Computed values

gas-phase abstraction Pt(CH3)2(cod) + F → Pt(cyclo[CH2CH2CHCHCH2CHCHCH])(CH3)2 + HF, cod: 1,5-cyclooctadiene by ωB97X-D3(BJ) → Hirshfeld partial charge on the Pt atom of the first product 0.35 e, length of the new fluorine–hydrogen bond in the second reaction product 0.93 Å, second-product Mayer bond order for the newly created F–H bond 0.97, Hirshfeld partial charge q(F) in the second product -0.22 e